DFT results

Ga2Au, (111) film, thickness t ≈ 7 Å by DFT-PBE => work function φ 4.06 eV
PbSn3O4 (Pmm2) by MACE-MPA-0+D3(BJ) (machine-learned potential) => ΔEf -1.45 eV atom⁻¹
Mo2N (R-3m) by DFT-PBEsol => lattice parameter along the a axis 2.876 Å, unit cell dimension c 14.78 Å, mass per unit volume 9.687 g/cm^3, average nearest-neighbour interatomic distance 2.128 Å, shortest interatomic distance 2.128 Å [observed: Mo2N (fcc, Fm-3m): density 9.46 g/cm³]
GeSi7 (R3m), In substituting for Si (site 1 of 7), 1 in 28 by DFT-PBEsol (remark: doubtful: the moment doesn't fit the electron count, so bands are partly filled on this k-mesh) => total spin moment per cell 0.558 Bohr magnetons, largest local spin magnetic moment μ_spin 0.068 Bohr magnetons
PbSiGe2 (P3m1) by optB88-vdW => volume 27.4 Å³/atom
In2Tl2IClBr2 (P4mm) by MACE-MPA-0 (machine-learned potential) => ΔE_mix vs. P4mm TlInClBr and P4mm TlInIBr 9.269 meV/atom
NiPt2Fe (P4/mmm), Ga substitutional on Ni (Ga_Ni), 1 out of 8 by DFT (LDA) (remark: not the ground state; doubtful) => total spin moment per cell 34.78 Bohr magnetons
L12 Pd3Fe (Pm-3m), (111) surface, 8.8 Å film by DFT-PBEsol => largest local spin magnetic moment μ_spin 3.264 Bohr magnetons
YScCo4B4 (P4/mmm), La substituting for Y, 1 in 4 by DFT-PBE => density of states within about 0.4 eV of the Fermi energy 0.452 states/eV per atom
wurtzite GaN, C substitutional on N (C_N), 1 out of 18 by DFT-PBEsol (remark: doubtful) => total spin moment per cell 0.000 Bohr magnetons, largest local spin magnetic moment μ_spin 0.000 Bohr magnetons
Ga5P4As (Imm2), (100) surface, 3.9 Å film by DFT (LDA) => ionization energy 5.66 eV
alpha-CdSO4 by SevenNet-l3i5 (machine-learned potential) => ΔEf -1.36 eV atom⁻¹ [observed: formation enthalpy -933.5 kJ/mol (298 K)]
hcp Ir, substitutional Ni (Ni_Ir), 1 out of 36 by DFT-PBEsol => substitution energy E_sub -0.03 eV
CdMgSSe (P3m1), Ag substitutional on Cd (Ag_Cd), 1 out of 9 by DFT-HSE06 => computed width of the largest electronic gap close to EF 2.255 eV, computed gap between the highest occupied and lowest unoccupied levels 0.228 eV
Ga3AuPt2 (C2) by DFT-PBEsol (remark: doubtful: the cell and its end members may not have kept one structure) => ΔE_mix vs. Amm2 AuGa and Amm2 PtGa 21.82 meV/atom
Al2GaN3 (Cmc21), Hg substitutional on Ga (Hg_Ga), 1 out of 4 by DFT-PBE (remark: doubtful) => total spin moment per cell 0.498 Bohr magnetons, largest local spin magnetic moment μ_spin 0.129 Bohr magnetons
NbTaAl2Sr4O12 (I4/mmm) by SevenNet-0 (machine-learned potential) (remark: doubtful: the cell and its end members may not have kept one structure) => ΔE_mix vs. P4/mmm Sr2AlNbO6 and P4/mmm Sr2AlTaO6 0.241 meV/atom
W3TaSi8 (Cmmm), (010)-oriented surface, 11.8-Å-thick slab by DFT-PBEsol => density of states within about 0.2 eV of the Fermi energy 0.436 states/eV per atom
SrCsCl3 (Cmcm) by DFT-PBEsol => lattice parameter along the a axis 4.302 Å, cell parameter along the b axis 14.36 Å, unit cell dimension c 10.75 Å, mass per unit volume 3.270 g/cm^3, average nearest-neighbour interatomic distance 2.969 Å, shortest interatomic distance 2.834 Å
Ru3Ir (Imm2) by DFT-PBEsol => average distance from Ir to its 12 nearest neighbors 2.673 Å
NbMo3C2N2 (P3m1), O substituting for N (next to 3 Mo and 3 Nb), under +1.2% of biaxial strain in the (0001) plane, 1 in 8 by DFT-r2SCAN => density of states within about 0.4 eV of the Fermi energy 0.309 states/eV per atom
Ni2PAsS2 (P21) by DFT-PBE => volume 14.9 Å³/atom
BaH2 (Pnma), (010)-oriented surface, 8.2-Å-thick slab by DFT-PBEsol => computed energy band gap 2.46 eV
Y, (0001) film, approx. thickness 11 Å, La instead of the outermost Y by DFT-PBEsol => density of states within about 0.2 eV of the Fermi energy 1.888 states/eV per atom